Computed values

[DFT (r2SCAN)] Pd9Pb (space group P4/mmm), (113) surface: workfunction = 4.70 eV
[DFT (r2SCAN)] Pd6S(10-11) slab (space group P-31c, No. 163): workfunction = 4.72 eV
[DFT (r2SCAN)] MgCoNi (space group Imma), (013) surface: workfunction = 4.03 eV
[DFT (r2SCAN)] TiNiSi (space group P-62m), (20-21) surface: workfunction = 4.39 eV
[DFT (r2SCAN)] Cr2FeP3 (space group Pnma), (001) surface: workfunction = 5.08 eV
[DFT (r2SCAN)] triiron aluminide (Fe3Al) (space group Fm-3m, No. 225), (311) face: workfunction = 3.96 eV
[r²SCAN+rVV10] Sn3InSb(103) slab (space group Imma, No. 74): workfunction = 4.26 eV
[r²SCAN+rVV10] Ba2As(101) slab (space group I4/mmm, No. 139): workfunction = 2.17 eV
[DFT (r2SCAN)] Pt2Ni13(2-10) slab (space group P-1, No. 2): workfunction = 4.82 eV
[DFT (r2SCAN)] Tm2B31C4(0001) slab (space group P-3m1, No. 164): workfunction = 4.18 eV
[DFT (PBEsol)] Fe2YGe2(102) slab (space group I4/mmm, No. 139): workfunction = 3.83 eV
[DFT (r2SCAN)] Ga2Co(100) slab (space group P4/mmm, No. 123): workfunction = 4.37 eV
[DFT (r2SCAN)] IrCuZn3 (space group Cmmm), (110) surface: workfunction = 4.11 eV
[DFT (r2SCAN)] CoMnSi2(20-1) slab (space group P21, No. 4): workfunction = 4.47 eV
[r²SCAN+rVV10] Ti6K5Te12(13-3) slab (space group C2/m, No. 12): workfunction = 3.72 eV
[DFT (r2SCAN)] BiNb6Sb(211) slab (space group Pm-3, No. 200): workfunction = 3.79 eV